Relaxed structures from a DFT study of Ge on Si's site at the Si core of the basal 90° Shockley partial in SiC (P63mc)

They can include metastable forms and reference structures, such as a clean host or a free molecule. Learned potentials proposed many of the starting structures, and made any amorphous part.

The defect in the dipole's cell (C448GeSi447), relaxed in r2SCAN:
896
Lattice="19.5304 -20.1947 -1.4829 17.7455 20.1947 1.5496 0 0 12.3107" pbc="T T T"
C 7.012 -2.979 -0.085
Si 5.334 -2.254 -0.105
C 19.104 -17.97 -0.037
Si 20.902 -17.346 -0.037
C 20.984 -15.452 -0.012
C 15.689 -15.425 -0.016
Si 17.463 -14.802 -0.01
Si 22.776 -14.827 -0.005
C 17.499 -12.908 0.012
C 22.815 -12.922 0.022
Si 15.736 -12.276 0.014
Si 21.041 -12.287 0.02
Si 26.389 -12.315 0.045
C 10.428 -10.415 0.024
C 15.735 -10.397 0.033
C 21.051 -10.392 0.04
Si 13.962 -9.779 0.033
Si 19.271 -9.761 0.041
Si 24.619 -9.749 0.049
C 8.648 -7.951 0.006
Si 10.42 -7.356 0.038
C 31.816 -5.318 0.027
Si 6.935 -4.852 -0.033
Si 28.18 -4.578 0.034
C 33.742 -2.812 -0.008
C 28.17 -2.603 -0.003
Si 31.975 -2.15 -0.022
C 26.399 -10.397 0.051
C 13.94 -7.9 0.052
C 19.249 -7.864 0.061
C 24.615 -7.832 0.065
C 29.975 -7.827 0.052
Si 15.695 -7.259 0.061
Si 21.021 -7.232 0.066
Si 26.4 -7.18 0.067
C 10.412 -5.507 0.062
C 15.643 -5.375 0.086
C 20.965 -5.34 0.089
C 26.384 -5.261 0.082
Si 12.138 -4.819 0.085
Si 17.39 -4.728 0.092
Si 22.734 -4.694 0.096
C 12.083 -2.934 0.133
C 17.275 -2.835 0.116
C 22.61 -2.8 0.131
Si 15.48 -2.219 0.126
Si 20.786 -2.188 0.123
Si 26.221 -2.074 0.144
C 20.572 -0.304 0.142
Si 18.767 0.323 0.131
Si 10.32 -2.407 0.157
C 15.254 -0.334 0.154
Si 13.426 0.278 0.199
Si 24.044 0.371 0.197
C 25.841 -0.216 0.303
C 9.897 -0.574 0.453
C 8.309 -0.558 1.1
C 29.62 -0.194 1.301
C 4.438 -2.875 1.446
Si 7.89 -2.391 1.441
Si 2.715 -2.214 1.449
C 2.932 -0.318 1.409
Si 4.76 0.293 1.363
Si 31.412 0.386 1.423
C 4.939 2.184 1.428
Si 6.778 2.767 1.437
Si 18.246 -17.333 1.504
C 23.657 -15.472 1.53
C 18.329 -15.442 1.525
Si 14.833 -14.777 1.527
Si 20.11 -14.813 1.53
C 14.857 -12.894 1.549
Si 7.767 -7.35 1.538
C 7.78 -5.494 1.521
C 31.001 -2.759 1.527
Si 34.673 -2.185 1.524
Si 29.209 -2.051 1.497
C 34.882 -0.292 1.486
Si 36.685 0.333 1.498
C 31.587 2.275 1.497
Si 33.361 2.882 1.51
Si 28.166 3.022 1.526
C 6.82 4.676 1.493
C 28.178 4.87 1.541
Si 29.948 5.452 1.538
Si 10.43 10.437 1.544
C 15.801 12.309 1.529
C 21.1 12.284 1.533
Si 17.585 12.931 1.526
Si 22.872 12.888 1.535
Si 12.244 12.973 1.528
C 17.646 14.824 1.504
C 22.909 14.764 1.51
Si 14.102 15.484 1.502
Si 19.436 15.452 1.499
C 19.556 17.349 1.468
Si 17.813 17.995 1.468
C 20.151 -12.914 1.554
C 25.488 -12.946 1.576
Si 13.091 -12.271 1.551
Si 18.383 -12.283 1.555
Si 23.712 -12.296 1.566
C 13.087 -10.405 1.568
C 18.388 -10.394 1.575
C 23.725 -10.39 1.583
Si 11.313 -9.806 1.566
Si 16.613 -9.765 1.576
Si 21.942 -9.755 1.583
Si 27.292 -9.749 1.594
C 11.301 -7.944 1.577
C 16.587 -7.875 1.597
C 21.927 -7.851 1.602
C 27.297 -7.821 1.601
Si 13.053 -7.298 1.593
Si 18.35 -7.243 1.603
Si 23.706 -7.21 1.607
Si 29.081 -7.172 1.589
C 13.018 -5.424 1.62
C 18.293 -5.356 1.626
C 23.664 -5.31 1.628
C 29.094 -5.237 1.575
Si 9.542 -4.917 1.602
Si 14.751 -4.752 1.63
Si 20.051 -4.714 1.632
Si 30.926 -4.66 1.562
Si 25.445 -4.646 1.632
C 10.51 2.085 1.649
C 21.248 2.23 1.648
C 26.43 2.392 1.64
Si 12.303 2.769 1.648
Si 17.7 2.837 1.642
Si 22.986 2.878 1.647
C 12.237 4.672 1.605
C 17.614 4.726 1.612
C 22.92 4.762 1.612
Si 8.627 5.287 1.561
Si 14.02 5.331 1.604
Si 19.378 5.365 1.608
Si 24.662 5.435 1.598
C 8.636 7.219 1.555
C 13.992 7.239 1.579
C 19.339 7.258 1.584
C 24.642 7.304 1.579
C 29.954 7.321 1.559
Si 12.204 7.864 1.57
Si 17.558 7.88 1.579
Si 22.868 7.896 1.58
Si 28.18 7.922 1.563
C 12.207 9.777 1.55
C 17.551 9.771 1.557
C 22.856 9.768 1.563
Si 15.777 10.407 1.551
Si 21.088 10.398 1.556
Si 26.397 10.381 1.566
C 9.557 -3.087 1.667
C 14.65 -2.86 1.663
C 19.929 -2.822 1.658
C 25.349 -2.745 1.675
Si 12.867 -2.26 1.682
Si 18.122 -2.202 1.657
Si 23.483 -2.157 1.671
C 17.917 -0.316 1.672
C 23.217 -0.278 1.722
Si 16.104 0.309 1.684
Si 21.416 0.339 1.684
C 15.937 2.202 1.651
C 12.576 -0.378 1.765
Si 10.705 0.185 1.893
Si 26.623 0.547 1.886
Si 7.493 0.207 2.747
Si 28.833 0.549 2.805
C 5.62 -0.36 2.873
C 19.104 -17.97 3.041
Si 20.902 -17.346 3.04
Si 6.935 -4.852 3.045
C 7.012 -2.979 2.993
Si 5.334 -2.254 2.973
C 32.238 -0.263 2.975
Si 2.075 0.321 2.957
Si 34.037 0.349 3.02
C 7.685 2.105 2.967
C 2.242 2.213 2.98
C 34.206 2.239 3.046
C 29.009 2.395 3.042
Si 4.056 2.826 2.975
Si 30.768 2.944 3.044
Si 5.93 5.332 3.033
C 14.978 14.84 3.044
C 20.29 14.807 3.043
Si 22.071 15.422 3.04
Si 16.781 15.465 3.039
C 16.898 17.363 3.013
C 20.984 -15.452 3.065
C 15.689 -15.425 3.062
Si 17.463 -14.802 3.068
Si 22.776 -14.827 3.073
C 17.499 -12.908 3.09
C 22.815 -12.922 3.099
Si 15.736 -12.276 3.091
Si 21.041 -12.287 3.098
Si 26.389 -12.315 3.123
C 10.428 -10.415 3.102
C 15.735 -10.397 3.111
C 21.052 -10.392 3.117
C 26.399 -10.398 3.129
Si 13.962 -9.779 3.111
Si 19.272 -9.761 3.118
Si 24.619 -9.749 3.127
C 8.648 -7.951 3.083
C 13.94 -7.9 3.13
C 19.249 -7.864 3.138
C 24.615 -7.831 3.142
C 29.974 -7.826 3.128
Si 10.42 -7.356 3.116
Si 15.695 -7.259 3.139
Si 21.021 -7.231 3.144
Si 26.4 -7.179 3.143
C 10.412 -5.507 3.14
C 31.815 -5.318 3.103
Si 28.18 -4.576 3.112
C 33.738 -2.812 3.068
C 28.17 -2.602 3.077
Si 31.969 -2.15 3.053
Si 9.544 2.692 3.139
C 9.528 4.626 3.118
C 14.935 4.71 3.149
C 25.544 4.834 3.137
C 30.812 4.817 3.071
Si 11.32 5.296 3.133
Si 16.709 5.353 3.146
Si 22.029 5.383 3.146
Si 27.3 5.468 3.091
C 11.311 7.22 3.111
C 16.671 7.252 3.121
C 21.995 7.269 3.123
C 27.294 7.328 3.1
Si 9.531 7.865 3.095
Si 14.885 7.872 3.115
Si 20.219 7.884 3.119
Si 25.519 7.914 3.113
C 9.537 9.787 3.083
C 14.883 9.772 3.093
C 20.207 9.768 3.098
C 25.511 9.775 3.106
Si 13.106 10.416 3.086
Si 18.438 10.404 3.092
Si 23.737 10.387 3.099
C 13.128 12.328 3.069
C 18.458 12.299 3.069
C 23.739 12.26 3.079
Si 14.921 12.944 3.065
Si 20.235 12.919 3.068
C 15.643 -5.375 3.164
C 20.966 -5.339 3.166
C 26.384 -5.258 3.157
Si 12.138 -4.819 3.163
Si 17.39 -4.728 3.169
Si 22.736 -4.693 3.173
C 12.083 -2.934 3.211
C 17.274 -2.836 3.194
C 22.616 -2.799 3.204
Si 10.32 -2.407 3.235
Si 15.479 -2.219 3.204
Si 20.789 -2.187 3.198
Si 26.224 -2.074 3.21
C 15.253 -0.334 3.232
C 20.574 -0.304 3.218
Si 18.767 0.323 3.208
C 13.245 2.17 3.2
C 18.604 2.215 3.185
C 23.866 2.261 3.192
Si 15.018 2.818 3.185
Si 20.356 2.851 3.181
Si 25.569 2.972 3.177
C 20.275 4.738 3.152
Si 13.426 0.278 3.277
Si 24.046 0.37 3.275
C 25.841 -0.218 3.381
C 9.897 -0.574 3.531
C 8.309 -0.558 4.178
C 29.622 -0.195 4.379
Si 4.76 0.293 4.441
C 4.438 -2.876 4.524
Si 7.89 -2.391 4.519
Si 2.715 -2.214 4.526
C 2.932 -0.318 4.487
Si 31.413 0.386 4.501
C 4.939 2.184 4.505
Si 6.778 2.767 4.515
C 19.557 17.349 4.545
Si 17.814 17.995 4.545
C 18.009 19.891 4.518
Si 18.246 -17.333 4.582
C 23.657 -15.472 4.607
C 18.329 -15.442 4.603
Si 14.833 -14.777 4.604
Si 20.111 -14.813 4.608
C 14.857 -12.894 4.627
C 20.151 -12.914 4.632
Si 13.091 -12.271 4.628
Si 18.383 -12.283 4.633
Si 23.712 -12.296 4.644
C 13.088 -10.405 4.645
Si 11.313 -9.806 4.644
Si 7.767 -7.35 4.616
C 7.779 -5.494 4.599
Si 30.926 -4.661 4.639
C 31.001 -2.759 4.605
Si 34.673 -2.186 4.599
Si 29.21 -2.051 4.575
C 34.882 -0.292 4.563
Si 36.685 0.333 4.575
C 31.587 2.275 4.574
Si 33.361 2.882 4.587
Si 28.166 3.021 4.603
C 6.82 4.676 4.571
C 28.178 4.87 4.619
Si 8.627 5.287 4.638
Si 29.948 5.451 4.616
C 8.636 7.219 4.632
C 29.954 7.32 4.636
Si 12.204 7.864 4.647
Si 28.179 7.922 4.64
C 12.207 9.777 4.628
C 17.551 9.771 4.635
C 22.856 9.768 4.64
Si 10.43 10.437 4.621
Si 15.777 10.407 4.628
Si 21.089 10.397 4.634
Si 26.397 10.381 4.644
C 15.801 12.309 4.607
C 21.1 12.284 4.611
Si 17.585 12.931 4.604
Si 22.872 12.888 4.612
Si 12.243 12.974 4.605
C 17.646 14.824 4.582
C 22.909 14.764 4.588
Si 14.101 15.485 4.579
Si 19.436 15.452 4.577
C 25.488 -12.946 4.654
C 18.388 -10.394 4.653
C 23.725 -10.39 4.661
Si 16.613 -9.765 4.654
Si 21.942 -9.755 4.661
Si 27.292 -9.749 4.671
C 11.301 -7.944 4.655
C 16.587 -7.876 4.674
C 21.927 -7.851 4.68
C 27.297 -7.821 4.678
Si 13.053 -7.298 4.67
Si 18.35 -7.243 4.68
Si 23.706 -7.21 4.685
Si 29.081 -7.172 4.666
C 13.018 -5.424 4.698
C 18.293 -5.356 4.704
C 23.664 -5.311 4.705
C 29.094 -5.237 4.652
Si 9.542 -4.917 4.68
Si 14.751 -4.752 4.708
Si 20.051 -4.714 4.709
Si 25.445 -4.647 4.706
C 9.557 -3.087 4.745
C 14.65 -2.86 4.74
C 19.929 -2.822 4.733
C 25.349 -2.746 4.739
Si 18.122 -2.202 4.734
Si 23.483 -2.157 4.746
C 17.918 -0.316 4.749
C 10.51 2.085 4.726
C 15.937 2.202 4.729
C 21.248 2.23 4.725
C 26.43 2.391 4.718
Si 12.303 2.769 4.726
Si 17.7 2.837 4.719
Si 22.986 2.878 4.725
C 12.237 4.672 4.682
C 17.614 4.726 4.69
C 22.92 4.762 4.689
Si 14.02 5.331 4.682
Si 19.378 5.365 4.686
Si 24.662 5.434 4.674
C 13.992 7.239 4.657
C 19.339 7.258 4.662
C 24.642 7.303 4.656
Si 17.558 7.88 4.657
Si 22.868 7.896 4.657
Si 12.867 -2.26 4.76
C 12.576 -0.378 4.843
C 23.217 -0.278 4.8
Si 16.105 0.309 4.761
Si 21.416 0.338 4.761
Si 10.705 0.185 4.97
Si 26.622 0.546 4.964
Si 7.492 0.207 5.824
Si 28.834 0.548 5.884
C 5.62 -0.36 5.951
Si 2.074 0.321 6.034
C 7.685 2.105 6.045
C 19.104 -17.97 6.118
Si 20.902 -17.346 6.118
C 20.984 -15.452 6.143
C 15.689 -15.425 6.139
Si 17.463 -14.802 6.145
Si 6.935 -4.852 6.122
C 7.012 -2.979 6.071
C 33.742 -2.812 6.144
Si 5.334 -2.254 6.051
Si 31.975 -2.151 6.128
C 32.241 -0.263 6.052
Si 34.038 0.349 6.097
C 2.242 2.213 6.057
C 34.207 2.239 6.124
C 29.009 2.395 6.12
Si 4.056 2.826 6.053
Si 30.768 2.943 6.121
C 30.812 4.817 6.149
Si 5.93 5.332 6.111
C 13.128 12.327 6.146
C 18.458 12.299 6.147
Si 14.921 12.944 6.142
Si 20.235 12.919 6.145
C 14.978 14.84 6.121
C 20.29 14.807 6.121
Si 22.071 15.422 6.118
Si 16.781 15.465 6.116
C 16.898 17.363 6.089
Si 22.776 -14.827 6.15
C 17.499 -12.908 6.168
C 22.815 -12.922 6.177
Si 15.736 -12.276 6.169
Si 21.041 -12.287 6.175
Si 26.389 -12.315 6.201
C 10.428 -10.415 6.179
C 15.735 -10.397 6.188
C 21.051 -10.392 6.195
C 26.399 -10.397 6.207
Si 13.962 -9.779 6.188
Si 19.271 -9.761 6.196
Si 24.619 -9.749 6.204
C 8.648 -7.951 6.161
C 13.94 -7.9 6.207
C 19.249 -7.864 6.216
C 24.615 -7.833 6.22
C 29.975 -7.828 6.205
Si 10.42 -7.356 6.193
Si 15.695 -7.259 6.216
Si 21.02 -7.232 6.222
Si 26.4 -7.181 6.219
C 10.412 -5.507 6.218
C 15.643 -5.375 6.242
C 20.965 -5.341 6.243
C 26.385 -5.262 6.232
C 31.816 -5.319 6.179
Si 12.138 -4.819 6.241
Si 17.39 -4.728 6.247
Si 22.734 -4.695 6.25
Si 28.181 -4.579 6.19
C 28.172 -2.603 6.156
Si 9.544 2.692 6.217
C 9.528 4.626 6.196
C 14.935 4.71 6.227
C 20.275 4.738 6.229
C 25.544 4.836 6.214
Si 11.32 5.296 6.211
Si 16.709 5.353 6.223
Si 22.029 5.383 6.223
Si 27.3 5.468 6.168
C 11.311 7.219 6.188
C 16.671 7.252 6.199
C 21.995 7.269 6.2
C 27.294 7.328 6.178
Si 9.531 7.864 6.172
Si 14.885 7.872 6.192
Si 20.219 7.884 6.197
Si 25.519 7.914 6.191
C 9.537 9.787 6.16
C 14.883 9.772 6.171
C 20.207 9.768 6.176
C 25.511 9.774 6.184
Si 13.106 10.416 6.164
Si 18.438 10.404 6.17
Si 23.737 10.387 6.176
C 23.739 12.26 6.157
C 12.083 -2.934 6.289
C 17.275 -2.835 6.272
C 22.611 -2.8 6.277
Si 10.32 -2.407 6.312
Si 15.48 -2.219 6.282
Si 20.787 -2.188 6.274
Si 26.221 -2.076 6.275
C 15.254 -0.334 6.309
C 20.573 -0.304 6.295
Si 18.767 0.323 6.286
C 13.245 2.17 6.278
C 18.604 2.215 6.262
C 23.866 2.262 6.27
Si 15.019 2.818 6.262
Si 20.355 2.851 6.259
Si 25.569 2.975 6.253
Si 13.426 0.278 6.355
Si 24.045 0.371 6.353
C 25.839 -0.218 6.46
C 9.897 -0.574 6.608
C 8.309 -0.558 7.255
C 29.627 -0.196 7.456
Si 4.76 0.293 7.518
C 4.438 -2.875 7.602
Si 7.89 -2.391 7.597
Si 2.715 -2.214 7.604
Si 29.23 -2.055 7.646
C 2.932 -0.318 7.564
C 34.882 -0.292 7.641
Si 31.415 0.386 7.578
C 4.939 2.184 7.583
Si 6.778 2.767 7.592
C 6.82 4.676 7.649
C 19.556 17.349 7.623
Si 17.813 17.995 7.623
C 18.008 19.891 7.596
Si 18.246 -17.333 7.66
C 23.657 -15.472 7.685
C 18.329 -15.442 7.681
Si 14.833 -14.777 7.682
Si 20.11 -14.813 7.686
C 14.857 -12.894 7.704
C 20.151 -12.914 7.709
C 25.488 -12.946 7.732
Si 13.092 -12.271 7.706
Si 18.383 -12.283 7.71
Si 23.712 -12.296 7.722
C 13.088 -10.405 7.723
C 18.388 -10.395 7.73
C 23.725 -10.39 7.739
Si 11.313 -9.806 7.721
Si 16.613 -9.765 7.731
Si 21.941 -9.757 7.738
Si 27.291 -9.748 7.749
C 11.301 -7.944 7.732
Si 7.767 -7.35 7.693
Si 13.053 -7.298 7.748
Si 29.082 -7.175 7.742
C 7.779 -5.494 7.676
C 29.099 -5.244 7.727
Si 30.93 -4.663 7.715
C 31.013 -2.762 7.678
Si 34.673 -2.186 7.677
Si 36.685 0.333 7.653
C 31.587 2.275 7.652
Si 33.361 2.882 7.665
Si 28.167 3.025 7.68
C 28.18 4.872 7.696
Si 8.627 5.287 7.716
Si 29.949 5.453 7.694
C 8.636 7.219 7.71
C 13.992 7.239 7.734
C 19.339 7.258 7.739
C 24.642 7.303 7.733
C 29.954 7.321 7.714
Si 12.204 7.863 7.725
Si 17.558 7.88 7.734
Si 22.868 7.896 7.735
Si 28.18 7.922 7.718
C 12.207 9.777 7.705
C 17.551 9.771 7.712
C 22.856 9.767 7.718
Si 10.43 10.436 7.698
Si 15.777 10.407 7.706
Si 21.089 10.397 7.711
Si 26.397 10.381 7.721
C 15.801 12.309 7.684
C 21.1 12.284 7.689
Si 17.585 12.931 7.682
Si 22.872 12.888 7.69
Si 12.244 12.973 7.682
C 17.646 14.824 7.659
C 22.909 14.764 7.666
Si 14.102 15.484 7.656
Si 19.436 15.452 7.654
C 16.587 -7.875 7.752
C 21.925 -7.854 7.757
C 27.297 -7.819 7.756
Si 18.35 -7.243 7.758
Si 23.704 -7.214 7.762
C 13.018 -5.424 7.776
C 18.293 -5.356 7.781
C 23.66 -5.317 7.782
Si 9.542 -4.917 7.758
Si 14.751 -4.752 7.785
Si 20.051 -4.714 7.787
Si 25.439 -4.656 7.777
C 9.557 -3.087 7.822
C 14.65 -2.86 7.818
C 19.931 -2.821 7.812
C 25.321 -2.768 7.772
Si 12.867 -2.26 7.838
Si 18.123 -2.202 7.812
Si 23.476 -2.159 7.818
C 17.918 -0.316 7.826
Si 16.105 0.309 7.839
Si 21.415 0.338 7.838
C 10.51 2.085 7.804
C 15.937 2.202 7.806
C 21.247 2.23 7.802
C 26.431 2.402 7.792
Si 12.303 2.769 7.803
Si 17.7 2.837 7.797
Si 22.984 2.881 7.801
C 12.237 4.672 7.76
C 17.614 4.726 7.768
C 22.92 4.764 7.766
Si 14.02 5.331 7.759
Si 19.379 5.365 7.763
Si 24.662 5.434 7.752
C 12.576 -0.378 7.92
C 23.216 -0.278 7.878
Si 10.705 0.185 8.048
Si 26.622 0.561 8.036
Si 7.492 0.207 8.902
C 5.62 -0.36 9.029
Si 28.834 0.546 8.957
C 7.012 -2.979 9.148
Si 5.334 -2.254 9.128
C 32.24 -0.263 9.131
Si 2.074 0.321 9.112
C 7.685 2.105 9.122
C 2.242 2.213 9.135
Si 4.056 2.826 9.13
C 19.104 -17.97 9.196
Si 20.902 -17.346 9.196
C 20.984 -15.452 9.221
C 15.689 -15.425 9.217
Si 17.463 -14.802 9.223
Si 22.776 -14.827 9.228
C 17.499 -12.908 9.245
Si 15.736 -12.276 9.247
C 8.648 -7.951 9.238
Si 6.935 -4.852 9.2
C 33.741 -2.812 9.223
C 28.246 -2.63 9.226
Si 31.975 -2.151 9.208
Si 34.038 0.349 9.175
C 34.206 2.239 9.202
C 29.008 2.394 9.198
Si 30.767 2.943 9.199
C 30.812 4.817 9.227
Si 5.93 5.332 9.189
Si 27.3 5.469 9.246
Si 9.531 7.865 9.25
C 9.537 9.788 9.238
C 14.883 9.772 9.248
Si 13.105 10.416 9.242
Si 18.438 10.404 9.247
C 13.128 12.328 9.224
C 18.458 12.299 9.224
C 23.739 12.26 9.234
Si 14.921 12.944 9.22
Si 20.235 12.919 9.223
C 14.978 14.84 9.199
C 20.29 14.808 9.199
Si 22.071 15.422 9.195
Si 16.78 15.465 9.194
C 16.898 17.363 9.168
C 22.815 -12.922 9.255
Si 21.041 -12.288 9.253
Si 26.389 -12.315 9.278
C 10.428 -10.415 9.257
C 15.735 -10.397 9.266
C 21.051 -10.393 9.273
C 26.399 -10.397 9.284
Si 13.962 -9.779 9.266
Si 19.271 -9.761 9.274
Si 24.619 -9.748 9.282
C 13.94 -7.9 9.285
C 19.249 -7.864 9.294
C 24.616 -7.831 9.298
C 29.975 -7.827 9.284
Si 10.42 -7.356 9.271
Si 15.695 -7.259 9.294
Si 21.021 -7.232 9.299
Si 26.399 -7.175 9.299
C 10.412 -5.507 9.295
C 15.643 -5.375 9.319
C 20.966 -5.34 9.321
C 31.816 -5.318 9.259
C 26.384 -5.248 9.313
Si 12.138 -4.819 9.318
Si 17.39 -4.728 9.325
Si 22.736 -4.695 9.328
Si 28.195 -4.588 9.266
C 17.275 -2.835 9.349
C 18.604 2.215 9.34
C 23.861 2.269 9.347
Si 9.545 2.692 9.294
Si 15.019 2.818 9.34
Si 20.355 2.852 9.337
Si 25.568 2.975 9.333
C 9.528 4.626 9.274
C 14.935 4.71 9.305
C 20.275 4.738 9.307
C 25.544 4.836 9.292
Si 11.32 5.296 9.289
Si 16.709 5.353 9.301
Si 22.029 5.384 9.302
C 11.311 7.22 9.266
C 16.671 7.252 9.276
C 21.995 7.269 9.278
C 27.294 7.329 9.255
Si 14.885 7.872 9.27
Si 20.219 7.884 9.275
Si 25.519 7.914 9.268
C 20.207 9.768 9.254
C 25.511 9.775 9.261
Si 23.737 10.387 9.254
C 12.083 -2.934 9.366
C 22.618 -2.801 9.359
Si 10.32 -2.407 9.39
Si 15.48 -2.219 9.359
Si 20.79 -2.187 9.353
Ge 26.249 -2.073 9.362
C 15.254 -0.334 9.387
C 20.573 -0.303 9.373
Si 13.427 0.278 9.432
Si 18.767 0.323 9.364
Si 24.034 0.382 9.432
C 13.245 2.17 9.355
C 25.831 -0.149 9.544
C 9.897 -0.574 9.686
C 8.309 -0.558 10.333
C 29.621 -0.195 10.535
C 2.932 -0.318 10.642
Si 4.76 0.293 10.596
Si 18.246 -17.333 10.737
C 4.438 -2.875 10.679
Si 7.89 -2.391 10.674
Si 2.715 -2.214 10.682
Si 29.23 -2.054 10.737
C 34.882 -0.291 10.72
Si 36.685 0.333 10.731
Si 31.413 0.386 10.656
C 4.939 2.184 10.661
C 31.587 2.275 10.73
Si 6.778 2.767 10.67
Si 33.361 2.882 10.743
C 6.82 4.676 10.726
C 17.646 14.824 10.737
C 22.909 14.764 10.743
Si 14.102 15.484 10.734
Si 19.436 15.452 10.732
C 19.556 17.349 10.7
Si 17.813 17.995 10.701
C 18.008 19.891 10.674
C 23.657 -15.472 10.763
C 18.329 -15.442 10.758
Si 14.833 -14.776 10.76
Si 20.11 -14.813 10.763
C 14.857 -12.894 10.782
C 20.151 -12.914 10.787
C 25.488 -12.946 10.809
Si 13.092 -12.271 10.784
Si 18.383 -12.283 10.788
Si 23.712 -12.296 10.799
C 13.088 -10.405 10.801
C 18.388 -10.395 10.808
C 23.725 -10.39 10.816
Si 11.313 -9.806 10.799
Si 16.613 -9.765 10.809
Si 21.941 -9.756 10.816
Si 27.291 -9.747 10.827
C 11.301 -7.944 10.81
C 16.587 -7.875 10.83
C 21.926 -7.853 10.835
C 27.297 -7.819 10.834
Si 7.767 -7.35 10.771
Si 13.053 -7.298 10.826
Si 18.35 -7.243 10.836
Si 23.704 -7.213 10.84
Si 29.082 -7.174 10.823
C 7.779 -5.494 10.754
C 29.098 -5.242 10.811
Si 9.542 -4.917 10.835
Si 30.93 -4.662 10.796
C 31.013 -2.761 10.765
Si 34.673 -2.185 10.756
Si 28.167 3.025 10.759
C 12.237 4.672 10.838
C 17.614 4.726 10.845
C 22.919 4.764 10.846
C 28.18 4.873 10.774
Si 8.627 5.287 10.794
Si 14.02 5.331 10.837
Si 19.379 5.365 10.841
Si 24.662 5.434 10.831
Si 29.949 5.453 10.771
C 8.636 7.219 10.788
C 13.992 7.239 10.812
C 19.339 7.258 10.817
C 24.642 7.304 10.811
C 29.954 7.322 10.792
Si 12.204 7.864 10.803
Si 17.558 7.88 10.812
Si 22.868 7.896 10.813
Si 28.18 7.923 10.796
C 12.207 9.777 10.783
C 17.551 9.771 10.79
C 22.856 9.768 10.796
Si 10.43 10.437 10.776
Si 15.777 10.407 10.784
Si 21.088 10.398 10.789
Si 26.397 10.381 10.799
C 15.801 12.309 10.762
C 21.1 12.284 10.766
Si 17.585 12.932 10.759
Si 22.871 12.888 10.768
Si 12.243 12.973 10.76
C 13.018 -5.424 10.853
C 18.293 -5.356 10.859
C 23.66 -5.316 10.861
Si 14.751 -4.752 10.863
Si 20.052 -4.714 10.865
Si 25.439 -4.652 10.871
C 9.557 -3.087 10.9
C 14.65 -2.86 10.896
C 19.931 -2.821 10.89
Si 12.867 -2.26 10.915
Si 18.123 -2.202 10.89
Si 23.474 -2.158 10.909
C 17.918 -0.316 10.904
Si 16.105 0.309 10.917
Si 21.414 0.338 10.918
C 10.51 2.085 10.882
C 15.937 2.202 10.884
C 21.247 2.23 10.881
C 26.43 2.406 10.878
Si 12.303 2.769 10.881
Si 17.7 2.837 10.874
Si 22.984 2.881 10.881
C 25.318 -2.762 10.951
C 12.576 -0.378 10.998
C 23.212 -0.278 10.957
Si 10.705 0.185 11.126
Si 26.621 0.565 11.126
Si 7.493 0.207 11.98
Si 28.833 0.551 12.038
C 5.62 -0.36 12.107
C 32.239 -0.263 12.209
Si 2.074 0.321 12.19
C 7.685 2.105 12.2
C 2.242 2.213 12.213
Si 4.056 2.826 12.208
C 16.898 17.363 12.246
Si 34.038 0.349 12.253
C 34.206 2.239 12.279
C 29.01 2.397 12.275
Si 30.768 2.945 12.277
C 30.813 4.818 12.304
Si 5.93 5.332 12.266
Si 27.3 5.469 12.324
C 11.31 7.22 12.343
C 27.295 7.329 12.333
Si 9.531 7.865 12.327
Si 14.885 7.872 12.348
Si 25.519 7.914 12.346
C 9.537 9.788 12.316
C 14.883 9.772 12.326
C 20.207 9.768 12.331
C 25.511 9.775 12.339
Si 13.105 10.416 12.319
Si 18.438 10.404 12.325
Si 23.737 10.387 12.332
C 13.128 12.328 12.302
C 18.458 12.299 12.302
C 23.739 12.26 12.312
Si 14.921 12.944 12.298
Si 20.235 12.919 12.301
C 14.978 14.84 12.277
C 20.29 14.808 12.277
Si 22.071 15.422 12.273
Si 16.78 15.465 12.272
C 13.245 2.17 12.433
C 18.604 2.215 12.418
C 23.866 2.263 12.425
Si 9.545 2.692 12.372
Si 15.019 2.818 12.418
Si 20.355 2.852 12.415
Si 25.568 2.978 12.413
C 9.528 4.626 12.351
C 14.935 4.71 12.383
C 20.275 4.738 12.385
C 25.543 4.838 12.372
Si 11.32 5.296 12.366
Si 16.709 5.353 12.379
Si 22.029 5.384 12.38
C 16.671 7.252 12.354
C 21.995 7.269 12.356
Si 20.219 7.884 12.352
C 18.008 19.891 13.752
